First-principles data

With LAK ΔSCF on r2SCAN geometries, we obtain for an O atom (neighbours Ga at 1.85 Å (which has 4 O), Zn at 1.96 Å (4 O), In at 2.04 Å (5 O)) in reduced-density amorphous InGaZnO4 (ρ = 4.75 g cm⁻³) (melt-quench model no. 4, without defects) (remark: not checked against measurements; a learned potential made the glass) a XPS chemical shift ΔEb of the O 1s level relative to its mean in the defect-free film of -0.47 eV.